Calculated properties

| compound | case | method | remark | Si 2p chemical shift relative to the same atom in the absence of the defect [eV] |
|---|---|---|---|---|
| model structure 2 for the SiO2-on-Si(001) system | Si atom (bonded to 2 O at 1.61 to 1.63 Å and 2 Si at 2.40 to 2.45 Å; 1.7 Å from the defect's centre; 1.3 Å into the Si from the interface) at a regular Si-Si bond with added S (charge 0; 1.6 Å into the Si from the interface) in a stack | HSE06 ΔSCF | atoms' shifts narrowly missed their lab check; one small model of the interface; the passivant doesn't stay bonded at the defect; the named bond stays whole, and another breaks; the frozen core made Si's shifts 12% too large in test molecules | -0.02 |